TiCr2 (space group Fd-3m) (-3% biaxial strain in the (001) plane) was studied in HSEsol, where its density of states within about 0.2 eV of the Fermi level equals 0.340 states/eV per atom, its energy relative to the unstrained cell equals 23.99 meV/atom and its mean in-plane stress, positive in tension equals -10.77 GPa.
Within DFT (LDA), Ta4Nb3V (space group P4/mmm, No. 123) is found to have a density of states within about 0.2 eV of the Fermi level of 1.530 states/eV per atom.
Within HISS+SOC, In2Au2Pd (space group P-3m1, No. 164) is found to have a density of states within about 0.2 eV of the Fermi level of 0.298 states/eV per atom.
NbAuAl (space group P-6m2) (on the lattice of HfAuAl) was studied in DFT-PBEsol, where its density of states within about 0.2 eV of the Fermi level equals 0.606 states/eV per atom, its mean Fermi velocity equals 2.585 10⁵ m/s, its Drude plasma energy (mean over directions) equals 2.616 eV, its Drude plasma energy (in the basal plane) equals 2.560 eV, its Drude plasma energy (along c) equals 2.725 eV and its resistivity times mean free path, ρλ (mean over directions) equals 20.01 10⁻¹⁶ Ω m².
Within LDA+SOC, ordered Hf1.5Ti0.5Rh (space group P4mm, No. 99) (-1.5% isotropic strain within the (001) plane) is found to have a density of states within about 0.2 eV of the Fermi level of 0.681 states/eV per atom.
Ir7Rh (space group Fm-3m, No. 225) was studied in WC, where its density of states within about 0.2 eV of the Fermi level equals 0.977 states/eV per atom.
Within DFT-r2SCAN, α-TiPt (-2% isotropic strain within the (001) plane) is found to have a density of states within about 0.2 eV of the Fermi level of 0.824 states/eV per atom, a mean Fermi velocity of 3.942 10⁵ m/s, an energy relative to the unstrained cell of 16.65 meV/atom and a mean in-plane stress, positive in tension of -8.931 GPa.
Within DFT-r2SCAN, InGaPSb (space group R3m, No. 160) (uniaxial [0001] strain of +3.6%) is found to have a density of states within about 0.2 eV of the Fermi level of 0.074 states/eV per atom, an energy relative to the unstrained cell of 11.29 meV/atom and a uniaxial stress, positive in tension of 3.618 GPa.